Computed values

CaLaYAg (space group P4mm), (110) facet, 7.7 Å thick film by GAM → workfunction 2.81 eV
HfTa$_4$Nb$_5$ (space group P4/mmm), (101) facet, 12.9 Å thick film by vdW-DF3-opt1 → workfunction 3.97 eV
Ag$_3$Al$_4$ (space group R-3m), (0001) facet, 15.2 Å thick film by v2-sregTM → workfunction 4.70 eV
Ti5Mn4Co (space group P4/mmm), (110) surface, 4.2 Å film by r2SCAN+rVV10 (remark: doubtful) → workfunction 4.29 eV
Ca$_4$PtAu (space group P4/mmm), (101) facet, 16.2 Å thick film by r2SCAN+D3(BJ) → workfunction 2.68 eV
AlB2-type TiB$_2$, (10-11) facet, 12.1 Å thick film by DFT-HSE06 → workfunction 4.55 eV [experimental value: TiB2 (P6/mmm): work function 4.1 eV (298 K)]
TaW$_3$Si$_8$ (space group C2/m), (001) facet, 11.9 Å thick film by DFT-r2SCAN → workfunction 4.37 eV
Sr$_4$GaBi (space group C2/c), (110) facet, 15.1 Å thick film by DFT-r2SCAN (remark: doubtful: a label or description may not fit the structure that was computed) → workfunction 2.53 eV
PdAu$_2$In$_6$ (space group Immm), (001) facet, 13.7 Å thick film by DFT-r2SCAN → workfunction 4.35 eV
Y5NiAu4 (space group P4/mmm), (110) surface, 5.0 Å film by DFT-PBEsol → workfunction 3.25 eV
BaCuGe$_3$ (space group I4mm), (100) facet, 9.0 Å thick film by PBEsol+SOC → workfunction 3.57 eV
ZrVSb (space group I4/mmm), (100) facet, 8.0 Å thick film by DFT-PBEsol → workfunction 4.22 eV
TiTaMn, film with its surfaces parallel to the (110) planes, ≈11-Å-thick layer by DFT (LDA) → workfunction 4.67 eV
YCoSb2 (space group P4/nmm), (101) surface, 7.8 Å film by DFT-r2SCAN → workfunction 4.46 eV
CoPdNi$_4$ (space group P3m1), (11-20) facet, 7.6 Å thick film by DFT-HSE06 (remark: doubtful: the run may have ended in a false, metastable or unconverged electronic or spin state) → workfunction 4.26 eV
Nb$_5$Al$_3$ (space group I4/mcm), (101) facet, 9.1 Å thick film by r2SCAN+D3(BJ)-ATM → workfunction 4.13 eV